mTASK predicts that K₂NaSb in F4̄3m, #216 has a mean electron mass of 0.30 electron masses.
DFT-PBEsol predicts that Li₄NCl in R3̄m, #166 (biaxial ε∥ = -1%, (0001) plane) has a mean electron mass of 0.42 electron masses.
DFT (LDA) gives ordered In₀.₅Ga₁.₅S₂Te in Cm, #8 a mean electron mass of 0.21 electron masses.
DFT (r2SCAN) predicts that Pb₆CdTe₇ in I4/mmm, #139 has a mean electron mass of 0.19 electron masses.
HLE16 gives barium triselenide (BaSe₃) in P4/mbm, #127 a mean electron mass of 0.52 electron masses.
r2SCAN+D3(BJ) gives Bi₂SSeTe in P2₁/m, #11 a mean electron mass of 0.17 electron masses.
MS1 predicts that HfSn₂S₅Se in Cm, #8 has a mean electron mass of 0.86 electron masses.
r2SCAN-L gives Ba₂HfO₄ in Pbam, #55 a mean electron mass of 0.59 electron masses.
PBEsol+D3 gives CsGeAs in P3m1, #156 (remark: doubtful: the gap is so narrow that the bands may be inverted) a mean electron mass of 0.18 electron masses.
DFT-PBEsol gives Rb₂ThPbSeS₃ in Pm, #6 a mean electron mass of 0.77 electron masses.
PBEsol+D3 predicts that ordered In₀.₆Al₀.₄P in I4̄m2, #119 has a mean electron mass of 0.17 electron masses.
DFT (r2SCAN) predicts that ordered Hf₀.₂₅Zr₀.₇₅O₂ in P1, #1 (remark: doubtful) has a mean electron mass of 1.98 electron masses.